Simulation summary

Within PBEsol+DMFT, a thin film exposing the (100) face of tungsten boride (WB) (roughly 10 Å in thickness, outermost W sites occupied by Mo) is found to have a largest long-lived d-shell local moment in the paramagnetic state of 0.166 Bohr magnetons, a max. d-shell μ_inst of 1.769 Bohr magnetons and a quasiparticle mass enhancement of 1.076.
Within r2SCAN meta-GGA, the (10-10) face of silver manganese selenide (AgMnSe2) (space group P-3m1, #164) (13.0 Å thick layer) is found to have a N(E) within ~0.2 eV of EF of 0.317 states/eV per atom, a spin polarisation of the electronic states near the Fermi level of 98.43 % and a largest on-site spin moment of 4.163 Bohr magnetons.
Within DFT (PBEsol), intermetallic W2Ni3IrCo2 (space group Pm, #6) is found to have a mass per unit volume of 14.84 g/cm³, an average nearest-neighbor distance of 2.509 Å, a lattice constant a of 5.121 Å, a b-axis lattice constant of 4.167 Å, a unit cell dimension c of 5.146 Å and an angle β between the conventional lattice vectors a and c of 119.5 degrees.
Within DFT (PBEsol), He_i^{0} in intermetallic Sr2AuAg3Al4 (space group P-4m2, #115) (30 atoms per supercell, pure elements as reference) is found to have a ΔEf of 1.41 eV.
Within r²SCAN+D3(BJ), the (10-10) face of magnesium platinum gallium germanide (Mg3PtGa3Ge2) (space group P-62m, #189) (5.8 Å thick layer) is found to have a N(E) within ~0.2 eV of EF of 0.319 states/eV per atom.
Cu8Li5Zn (space group C2/m) was studied in r²SCAN+D3(BJ) (remark: doubtful: it includes the strain energy of another functional's geometry), where its enthalpy of mixing ΔH_mix from the Immm end members Cu4Zn3 and Cu4Li3 equals -21.45 meV atom⁻¹.
scandium aluminum gallium oxide (Sc6AlGaO2) (space group Fmmm, #69) was studied in HSE03, where its average volume per atom equals 17.0 Å³ per atom.
intermetallic Ti2V4W3 (space group P-3m1, #164) was studied in HSEsol, where its calculated band gap equals 0.00 eV.
a Pb4CdS3Se2(100) slab (space group I4mm, #107) (4.2 Å thick layer) was studied in r2SCAN meta-GGA, where its surface energy per unit area equals 0.21 J/m².
Within DFT (PBEsol), Cd_Ga in GeGa2O4 (space group Ama2, #40) (substituted fraction x = 1/12) is found to have a substitutional energy of 2.70 eV.
Within rev-vdW-DF2, Br substituting for O (4-fold site) in fergusonite LuNbO4 (space group C2/c) (1 in 16) is found to have a total spin magnetic moment of the cell of 1 Bohr magnetons and a largest on-site spin moment of 0.679 Bohr magnetons.
Within HSE06 hybrid DFT, Bi substituting for As in Be2SnSiAs4 (space group I-4) (5% Bi) is found to have a lattice constant a of 5.496 Å, a unit cell dimension c of 11.02 Å, an average nearest-neighbor distance at the 4-coordinate dopant site of 2.581 Å and a relative variation of the volume per atom of 1.737 %.
Ti_Sc in scandium rhodium carbide (ScRh3C) (space group Pm-3m, #221) (substituted fraction x = 1/8) was studied in HSE06 hybrid DFT (remark: doubtful: it includes the strain energy of another functional's geometry), where its substitutional energy equals 1.67 eV.
Mg2CdHgSe4 (space group Cm) was studied in sX-LDA, where its calculated band gap equals 1.60 eV.
Within PBEsol+DMFT, a thin film exposing the (0001) face of barium nickel fluoride (Ba2NiF6) (slab thickness of about 9 Å, surface indexed in the ordered cell) is found to have a largest long-lived d-shell local moment in the paramagnetic state of 1.924 Bohr magnetons and a max. d-shell μ_inst of 1.943 Bohr magnetons.
The (110) face of titanium telluride (Ti3Te4) (space group C2/m, #12) (3.6 Å thick layer) was studied in DFT (PBEsol), where its surface energy per unit area equals 0.78 J/m².